Computed values

t-ZrO2 (110) slab in vacuum (P42/nmc, 6 cation layers), top and bottom surfaces each with 3 H2O added per 26 Å², Miller indices of the 3.6 × 3.6 × 5.2 Å cell / r²SCAN on r²SCAN+rVV10 geometries (remark: the same calculation in r2SCAN+rVV10 missed its lab check) / surface energy (mean of both faces, relative to the crystal and free H2O at 0 K) -0.6 J m⁻² / binding energy per adsorbed H2O relative to the pristine film (negative for favorable binding) -1.348 eV
unsupported (110) thin film of polar orthorhombic HfO2 (space group Pmn21) with a thickness of 5 metal-atom layers, top and bottom surfaces each with 1 HF added per 47 Å², Miller indices of the 3.4 × 5.1 × 3.8 Å cell / LDA on r²SCAN+rVV10 geometries (remark: not checked against measurements) / surface energy (mean of both faces, relative to the crystal and free HF at 0 K) 0.7 J m⁻² / E − E_ref (ref.: bulk monoclinic P21/c with isolated HF at 0 K) 317.2 meV per cation / E_rel of the parent crystal (reference: bulk monoclinic P21/c) 101.0 meV per cation / binding energy per adsorbed HF relative to the pristine film (negative for favorable binding) -2.435 eV
WAl5 [P6322], (10-10) surface, outer planes as cut: Al3W/Al3W/Al4/AlW at depths of 0.0/1.4/2.8/4.2 Å / RPBE//rev-vdW-DF2 (remark: not checked against measurements) / surface energy (at mid-range chemical potentials) 1.8 J m⁻²
orthorhombic Rh2Si [Pnma], (111) slab, outer planes as cut: Si/Rh/Rh/Si at depths of 0.0/0.1/0.3/0.4 Å, axes: 5.5 × 3.9 × 7.4 Å / optB88-vdW//rev-vdW-DF2 (remark: not checked against measurements) / surface energy (at mid-range chemical potentials) 2.3 J m⁻²
vacuum-separated Hf0.5Zr0.5O2 (-111) slab containing 5 cation layers and constructed from the monoclinic structure (space group P21/c), alternating Hf/Zr layers, coverage of 3 HCl per 44 Å² surface cell on each side / one-shot HSE06 on r²SCAN+rVV10 orbitals and geometries (remark: not checked against measurements) / surface energy (mean of both faces, relative to the crystal and free HCl at 0 K) -0.2 J m⁻² / E − E_ref (ref.: bulk monoclinic P21/c with isolated HCl at 0 K) -58.8 meV per cation / binding energy per adsorbed HCl relative to the pristine film (negative for favorable binding) -1.186 eV
orthorhombic TiSi2 [Fddd], (131) slab, outer planes as cut: TiSi2/TiSi/Si/TiSi2 at depths of 0.0/1.7/1.8/2.3 Å, axes: 4.8 × 8.3 × 8.5 Å / optB88-vdW//rev-vdW-DF2 (remark: not checked against measurements; in this method the crystal is unstable against its neighbouring phases; the surface reconstructs far from this termination) / surface energy 2.1 J m⁻²
orthorhombic HfSi [Pnma], (001) slab, outer planes as cut: Si/Hf/Hf/Si at depths of 0.0/0.1/1.4/1.5 Å, axes: 6.9 × 3.8 × 5.2 Å / r²SCAN+rVV10//rev-vdW-DF2 (remark: not checked against measurements) / surface energy 2.7 J m⁻²
a free-standing (001) film of 6 cation layers cut from brookite (Pbca) TiO2, indexed on a 9.2 × 5.4 × 5.1 Å cell, with 1 NH3 taken up on each face per 50 Å² cell / r²SCAN on r²SCAN+rVV10 geometries (remark: not checked against measurements) / surface energy (mean of both faces, relative to the crystal and free NH3 at 0 K) 0.8 J m⁻² / binding energy per adsorbed NH3 relative to the pristine film (negative for favorable binding) -1.011 eV
Ru [P63/mmc], (01-14) surface, unreconstructed, vicinal to (0001) / LDA on rescaled PBEsol geometries (remark: not checked against measurements) / surface energy 3.7 J m⁻²
hexagonal NbSi2 [P6422], (0001) slab / RPBE//rev-vdW-DF2 (remark: not checked against measurements) / surface energy 2.1 J m⁻²
a free-standing (100) film of 6 cation layers cut from β (C2/m) Ga2O3, indexed on a 12.2 × 3.0 × 5.8 Å cell, 2×1 cell, with 2 HCl taken up on each face per 35 Å² cell / one-shot HSE06 on r²SCAN+rVV10 orbitals and geometries (remark: not checked against measurements) / surface energy (mean of both faces, relative to the crystal and free HCl at 0 K) -0.1 J m⁻² / energy relative to the bulk β (C2/m) phase and free HCl at 0 K -14.8 meV per cation / binding energy per adsorbed HCl relative to the pristine film (negative for favorable binding) -0.682 eV
free-standing wurtzite (P6_3mc) AlN(0001) slab with 3 cation layers, 2×2 slab, F⁻ on the positive side and H⁺ on the negative side, each at a coverage of 3 per 33 Å² / LDA on r²SCAN+rVV10 geometries (remark: not checked against measurements) / surface energy (mean of both faces, relative to the crystal and free HF at 0 K) -0.1 J m⁻² / energy relative to bulk wurtzite (P63mc) and isolated HF at 0 K -41.5 meV per cation